Relaxed structures from a DFT study of amorphous Co50Ti50; melt-quenched, begun with parallel moments

They can include metastable forms, forms that only their symmetry keeps from distorting, and reference structures, such as a clean host or a free molecule. Many lattices were held, and may come from another functional. Learned potentials proposed many of the starting structures, and made any amorphous part.

A cell of the glass (70 Co and 70 Ti atoms), relaxed in PBEsol with its volume free:
140
Lattice="12.1835 0 0 0 12.1835 0 0 0 12.1835" pbc="T T T"
Co 2.536 7.926 0.005
Co 7.956 6.457 0.29
Ti 3.841 5.793 0.541
Co 1.721 10.294 0.626
Co 1.372 0.948 0.687
Co 12.074 4.667 0.658
Co 10.949 0.822 0.829
Ti 9.42 8.261 0.76
Co 4.211 9.425 0.805
Co 3.645 1.898 0.94
Ti 7.359 4.07 0.9
Ti 3.619 11.699 0.881
Ti 5.9 1.438 1.199
Ti 8.544 1.387 1.202
Ti 6.277 8.152 1.177
Ti 2.146 3.683 1.414
Ti 6.599 10.889 1.389
Co 10.206 3.234 1.498
Co 11.525 9.591 1.465
Co 5.987 5.919 1.634
Co 5.043 3.737 1.724
Co 9.851 5.788 1.715
Ti 11.846 7.141 1.669
Ti 9.436 10.959 1.836
Co 1.776 6.1 2.038
Co 0.186 2.401 2.163
Co 3.894 7.511 2.219
Ti 1.918 8.772 2.344
Ti 0.316 11.582 2.287
Co 4.836 0.127 2.941
Ti 2.291 1.256 2.974
Ti 11.682 4.594 2.985
Ti 8.098 6.734 3.03
Co 7.618 9.353 2.966
Co 6.868 2.485 3.066
Ti 10.348 1.338 3.239
Ti 4.75 9.762 3.189
Co 2.469 10.965 3.239
Ti 8.777 3.949 3.261
Ti 3.9 5.306 3.311
Ti 7.545 0.15 3.442
Co 6.419 4.77 3.614
Co 5.68 7.094 3.619
Ti 10.361 8.607 3.554
Ti 4.513 2.527 3.746
Co 1.937 3.951 3.876
Co 0.294 9.548 3.922
Co 10.671 11.161 3.875
Co 10.394 6.246 4.178
Ti 0.816 6.826 4.195
Ti 0.239 2.527 4.604
Co 8.608 1.825 4.733
Co 6.264 10.837 4.836
Ti 3.628 7.706 4.95
Co 5.981 1.079 5.042
Ti 8.635 10.353 4.98
Ti 3.744 11.91 5.025
Ti 6.559 8.304 5.114
Ti 0.77 12.13 5.134
Co 2.592 5.727 5.409
Co 8.099 5.699 5.364
Co 2.365 1.904 5.48
Co 3.974 3.868 5.455
Co 0.032 4.751 5.501
Co 8.968 8.024 5.492
Ti 6.911 3.26 5.576
Co 10.497 0.711 5.718
Ti 9.947 3.725 5.658
Ti 1.668 9.642 5.694
Ti 5.604 5.715 5.82
Co 11.553 7.98 5.806
Co 4.485 9.607 6.031
Ti 11.062 10.213 6.205
Ti 7.671 0.414 6.577
Ti 10.389 6.191 6.626
Ti 1.831 3.948 6.78
Ti 4.569 1.826 6.862
Co 5.291 11.728 6.947
Ti 1.18 6.768 7.013
Co 2.85 11.247 7.076
Co 8.972 2.292 7.187
Ti 11.871 2.286 7.195
Ti 6.876 9.869 7.219
Co 0.36 11.654 7.333
Co 5.269 3.953 7.447
Co 7.386 7.208 7.366
Co 2.754 8.64 7.41
Co 9.037 10.774 7.482
Ti 8.076 4.967 7.642
Ti 5.02 7.664 7.635
Co 3.5 5.935 7.682
Ti 2.097 1.162 7.926
Ti 9.443 8.416 7.894
Co 0.284 8.916 7.936
Co 11.686 4.669 7.952
Ti 10.366 0.363 8.062
Ti 6.949 2.719 8.505
Ti 4.333 9.968 8.649
Ti 3.261 3.76 9.031
Co 8.325 0.667 9.112
Co 1.459 5.41 9.111
Ti 6.178 12.138 9.101
Co 0.887 3.024 9.17
Ti 9.948 3.217 9.207
Ti 5.714 5.387 9.169
Co 9.709 5.881 9.151
Ti 1.628 10.703 9.153
Ti 11.739 7.053 9.259
Co 6.445 8.892 9.333
Co 4.796 2.068 9.376
Ti 11.103 10.17 9.354
Co 3.777 12.033 9.394
Co 0.051 0.761 9.501
Ti 2.355 7.838 9.526
Ti 8.346 10.304 9.8
Ti 7.838 7.09 10.131
Co 7.72 4.442 10.332
Co 11.731 4.67 10.321
Co 3.59 5.825 10.317
Co 9.862 8.371 10.43
Ti 2.564 1.422 10.811
Co 3.029 9.889 10.849
Ti 9.925 0.462 10.856
Ti 4.854 7.818 10.893
Ti 7.289 2 10.988
Co 2.103 3.867 11.211
Ti 5.46 10.451 11.175
Co 5.12 0.654 11.316
Ti 4.785 3.45 11.398
Co 9.495 2.669 11.531
Co 5.923 5.798 11.48
Ti 1.239 6.086 11.527
Ti 0.229 8.834 11.502
Ti 0.255 11.627 11.491
Ti 12.043 2.557 11.555
Ti 9.703 4.941 11.632
Co 11.088 6.763 11.672
Co 10.094 10.465 11.715
Co 7.612 11.822 11.655
Co 7.662 9.23 11.752

A cell of the glass (70 Co and 70 Ti atoms), relaxed in PBEsol with its volume free:
140
Lattice="12.2029 0 0 0 12.2029 0 0 0 12.2029" pbc="T T T"
Co 0.318 11.602 0.045
Ti 6.113 11.607 0.026
Co 8.492 12.15 0.136
Co 4.453 7.257 0.267
Co 0.089 9.282 0.407
Ti 2.174 0.818 0.533
Co 5.254 3.302 0.482
Co 7.626 4.468 0.507
Ti 10.296 10.581 0.469
Ti 10.896 3.526 0.592
Ti 1.787 7.657 0.55
Ti 7.023 1.828 0.915
Co 4.637 1.034 1.095
Co 8.489 8.604 1.1
Co 6.04 9.367 1.109
Co 2.223 10.308 1.082
Ti 11.027 7.562 1.324
Co 12.03 1.224 1.524
Ti 3.341 5.305 1.547
Co 9.057 5.842 1.641
Ti 6.591 7.017 1.636
Ti 9.742 1.036 1.765
Co 0.627 5.584 1.824
Ti 4.193 11.022 1.839
Co 3.525 2.891 2.203
Ti 1.082 3.076 2.21
Ti 3.723 8.449 2.225
Ti 6.187 4.605 2.339
Ti 8.256 10.7 2.31
Ti 0.213 11.164 2.333
Co 6.257 11.858 2.619
Co 2.262 0.409 2.733
Ti 8.639 3.417 2.665
Co 0.872 8.903 2.716
Co 10.493 9.572 2.728
Co 5.913 2.347 2.88
Ti 10.831 5.208 3.023
Ti 8.931 7.758 3.246
Co 4.418 6.413 3.272
Co 10.862 2.473 3.356
Ti 1.725 6.93 3.411
Ti 6.147 9.134 3.443
Ti 4.358 0.88 3.699
Co 2.177 4.673 3.737
Co 8.214 5.526 3.917
Ti 2.503 10.578 4.009
Ti 7.53 0.876 4.108
Ti 4.376 3.92 4.215
Ti 10.162 11.976 4.178
Ti 0.531 0.861 4.365
Co 2.37 2.28 4.358
Ti 11.507 7.836 4.352
Co 11.976 10.332 4.542
Co 3.934 8.536 4.631
Co 4.989 10.95 4.647
Co 6.975 3.567 4.705
Co 7.534 10.616 4.701
Ti 6.133 6.252 4.75
Co 9.502 3.706 4.901
Ti 0.134 3.752 4.889
Co 7.933 7.798 5.246
Co 0.523 6.123 5.472
Ti 9.685 9.631 5.495
Co 10.581 1.657 5.639
Ti 10.058 5.813 5.62
Ti 1.72 8.589 5.637
Ti 3.321 6.178 5.693
Ti 2.999 0.546 6.035
Ti 5.426 2.084 6.036
Co 2.769 3.803 6.048
Ti 5.894 8.794 6.074
Co 1.406 10.899 6.112
Ti 8.228 2.124 6.415
Co 8.87 11.909 6.397
Co 0.813 2.177 6.533
Co 5.128 4.484 6.557
Ti 7.581 4.882 6.633
Co 3.7 10.347 6.636
Co 11.742 9.065 6.688
Ti 6.135 11.536 6.735
Ti 11.589 11.825 6.704
Co 7.896 9.728 7.073
Ti 10.602 3.441 7.308
Ti 1.173 4.596 7.446
Co 5.745 6.75 7.386
Ti 8.617 7.522 7.422
Co 1.756 7.172 7.519
Ti 3.741 8.26 7.611
Ti 11.564 6.903 7.751
Co 9.504 5.3 8.033
Co 1.903 0.149 8.061
Co 4.493 0.73 8.053
Ti 3.215 2.655 8.055
Co 6.888 0.981 8.177
Ti 9.717 0.796 8.352
Ti 1.078 9.715 8.413
Ti 6.033 3.235 8.499
Co 8.348 3.155 8.54
Ti 3.817 5.453 8.542
Ti 10.281 9.615 8.591
Co 7.924 11.083 8.833
Ti 0.422 2.031 8.881
Ti 6.163 9.112 8.896
Co 11.667 11.869 8.976
Ti 3.688 10.879 9.062
Ti 7.043 6.08 9.231
Co 1.328 6.08 9.47
Co 8.284 8.51 9.483
Co 9.977 6.833 9.646
Ti 11.611 4.701 9.743
Co 1.956 3.882 9.787
Co 4.929 7.19 9.831
Co 5.877 11.494 9.799
Co 10.39 2.696 9.906
Co 2.744 1.571 10.133
Ti 2.711 7.842 10.078
Co 4.43 3.738 10.164
Ti 7.891 1.181 10.332
Co 9.736 11.299 10.333
Ti 1.393 11.944 10.301
Co 11.841 10.095 10.43
Ti 8.963 4.393 10.562
Ti 12.048 7.623 10.566
Ti 5.005 1.422 10.664
Co 6.828 3.254 10.781
Co 1.919 9.727 11.046
Co 3.155 5.663 11.184
Ti 7.824 9.938 11.247
Ti 10.879 0.891 11.25
Co 10.05 8.763 11.251
Co 6.561 7.902 11.369
Co 0.633 2.496 11.521
Ti 4.471 9.407 11.519
Co 3.657 11.613 11.481
Ti 5.667 5.37 11.557
Ti 8.56 6.878 11.643
Ti 0.942 5.036 11.89
Co 10.826 5.843 11.893
Ti 3.01 3.218 11.954
Co 8.998 2.481 12.112

A cell of the glass (70 Co and 70 Ti atoms), relaxed in PBEsol with its volume free:
140
Lattice="12.1943 0 0 0 12.1943 0 0 0 12.1943" pbc="T T T"
Ti 2.455 0.275 0.003
Co 6.435 2.883 0.183
Co 6.976 0.595 0.332
Ti 4.19 3.346 0.276
Co 5.67 5.374 0.3
Ti 5.19 10.874 0.269
Co 8.001 6.626 0.421
Ti 8.832 2.526 0.694
Co 2.025 2.369 0.832
Ti 10.362 7.351 0.751
Co 0.035 5.614 0.877
Co 3.633 9.339 0.919
Co 7.523 10.474 0.878
Ti 1.271 9.978 0.981
Ti 10.311 10.45 1.016
Ti 11.525 1.046 1.074
Co 4.572 0.937 1.235
Ti 4.105 7.121 1.188
Co 2.827 4.912 1.367
Co 9.625 4.891 1.481
Ti 7.4 4.756 1.969
Co 0.235 8.018 2.037
Ti 8.744 0.389 2.057
Co 6.315 7 2.132
Co 1.157 12.047 2.071
Co 10.774 3.061 2.237
Ti 0.782 3.744 2.208
Ti 8.197 8.585 2.157
Ti 6.238 2.172 2.415
Ti 3.409 11.241 2.477
Co 6.308 11.81 2.553
Ti 5.568 9.278 2.676
Ti 2.939 1.898 2.934
Ti 4.679 5.155 2.912
Ti 1.844 6.305 2.936
Co 10.911 11.689 2.975
Ti 11.343 6.087 3.061
Co 8.924 6.605 3.075
Co 8.413 2.796 3.24
Co 8.474 10.702 3.187
Ti 2.731 8.76 3.33
Co 0.477 1.57 3.368
Ti 10.713 9.155 3.432
Co 0.784 10.114 3.436
Co 4.608 7.45 4.015
Ti 10.465 1.782 4.185
Co 4.749 3.233 4.162
Ti 9.562 4.551 4.24
Ti 4.859 0.538 4.261
Co 6.946 4.419 4.388
Co 2.282 12.013 4.444
Co 12.069 3.774 4.465
Ti 6.981 6.964 4.479
Co 0.306 7.849 4.475
Ti 7.671 1.026 4.607
Ti 2.456 4.203 4.754
Ti 6.594 10.698 4.82
Co 4.104 10.074 4.869
Co 8.459 9.017 5.026
Ti 12.044 11.802 5.003
Co 2.439 6.893 5.095
Ti 10.009 7.272 5.329
Ti 9.439 11.142 5.322
Co 3.51 1.817 5.625
Ti 0.162 5.689 5.631
Ti 1.152 1.824 5.69
Ti 4.777 5.536 5.719
Ti 1.784 9.766 5.702
Co 11.404 9.633 5.777
Co 8.522 2.974 5.909
Co 6.062 8.731 5.857
Ti 6.04 2.898 6.025
Co 10.058 1.093 6.245
Co 5.832 0.339 6.404
Ti 7.975 5.205 6.511
Ti 3.834 8.021 6.572
Ti 10.849 3.542 6.684
Ti 3.405 11.995 6.711
Co 3.59 3.699 6.807
Co 1.2 3.74 6.979
Co 8.01 7.767 7.018
Co 1.122 11.68 7.021
Co 2.344 5.802 7.134
Co 5.968 6.749 7.147
Ti 0.478 7.732 7.112
Ti 7.875 0.98 7.412
Co 10.195 6.395 7.41
Ti 7.476 10.338 7.386
Co 4.973 10.369 7.421
Ti 10.035 8.917 7.63
Co 12.004 1.487 7.719
Ti 10.893 11.646 7.737
Co 2.327 1.757 7.946
Co 5.518 4.626 7.95
Co 0.103 5.451 8.172
Co 0.233 9.716 8.193
Ti 4.833 1.973 8.314
Co 9.663 2.277 8.361
Ti 2.932 9.739 8.485
Ti 7.363 3.543 8.658
Co 7.725 5.967 8.653
Co 4.126 6.696 8.743
Ti 5.969 8.498 8.794
Co 6.178 12.158 8.861
Ti 3.225 4.272 9.056
Ti 10.025 4.828 9.138
Co 8.907 11.774 9.073
Co 3.73 12.098 9.149
Ti 0.412 3.076 9.228
Ti 1.878 6.822 9.327
Co 8.389 9.227 9.259
Ti 1.26 0.113 9.412
Ti 11.334 7.493 9.903
Co 5.075 10.333 9.97
Ti 5.786 5.977 10.141
Ti 10.753 1.036 10.224
Ti 10.464 10.295 10.242
Co 2.883 2.171 10.324
Co 5.361 3.514 10.29
Ti 8.626 7.179 10.322
Ti 7.728 1.464 10.366
Ti 1.079 9.481 10.35
Co 0.054 5.352 10.506
Co 9.483 3.072 10.6
Ti 7.364 10.842 10.662
Ti 3.864 8.298 10.787
Ti 5 1.015 10.912
Co 2.966 10.628 10.969
Co 0.629 1.756 11.23
Co 3.56 5.774 11.171
Ti 7.833 4.565 11.272
Co 10.094 5.587 11.426
Ti 1.769 4.302 11.473
Co 12.169 11.526 11.618
Co 8.995 9.026 11.813
Co 9.324 12.085 11.81
Co 11.688 8.958 11.907
Ti 11.349 3.525 11.965
Ti 6.423 8.349 12.018
Ti 1.37 7.196 12.137
